Simulation summary

Ti on Mo's site beside an adatom of H in free-standing monolayer 2H-MoS2
functional: hybrid DFT (HSE06)
remark: the same atoms are lower as another defect; such sites, shapes and spins missed their lab check
nearest-neighbour Ti–S distance in charge state +1: 2.38 angstrom
Bader charge of the Ti atom in charge state +1: 1.70 e
nearest-neighbour H–S distance in charge state +1: 1.35 angstrom
H atom height h relative to the outer atomic plane of the sheet at charge +1: 1.23 angstrom
Bader charge of the H atom in charge state +1: 0.09 e
total magnetic moment (spin only) in charge state 0: 1 μ_B